## P diffusion along the (10-11)[1-210] symmetric tilt grain boundary in hcp Ru
PBEsol results
remark: the same calculation in r2SCAN missed its lab check
segregation energy from its most stable site in bulk Ru (negative if bound): -1.14 eV

## transition state of nitrogen in-diffusion at the (111) surface of molybdenum, N coverage 9.7 nm⁻² (5 per cell), least strongly bound atom between its lowest-energy surface and subsurface (depth ≤ 2.15 Å) sites, others stay on the surface
rev-vdW-DF2 results
remark: the layer reconstructs the surface, and other reconstructions may be lower; a whole plane shifted sideways, so it may depend on the slab's size; rough, as the saddle is mainly a motion of other atoms; the saddle leads to a state with another adatom moved
vibrational frequency of N in the fixed host (lower of two modes across the path): 456 cm⁻¹
vibrational frequency of N in the fixed host (higher of two modes across the path): 585 cm⁻¹

## beta-Ga2O3 in C2/m, Ca on Ga's site, charge +1, spin 1, on the Ga site with 6 O at a mean 2.00 Å, about C1 symmetry
PBEsol on HSE06 geometries results
net spin on all the Ca atoms: 0.00 electrons
net spin on all the Ga atoms: -0.03 electrons
net spin on all the O atoms: 2.03 electrons

## a-In-Ga-O (cation ratio In:Ga = 1:1), O atom (bonded to 3 In; to 4 In without the defect; 1.53 Å from the defect) at an O vacancy holding one H (charge -1; as H on metal; the missing O was bonded to 3 In and 1 Ga; nearest metals Ga at 1.9 Å, In at 2.4 Å, In at 2.6 Å, In at 2.7 Å and In at 3.1 Å)
r2SCAN results
remark: such values missed their lab check; a learned potential made the glass; it may ionize in a larger cell; metals trap two of the electrons, and in HSE06 such forms are almost never as stable as charge +1; includes a lasting rearrangement of the glass
quadrupole coupling C_Q of ¹⁷O: 4.84 MHz
field-gradient asymmetry η: 0.69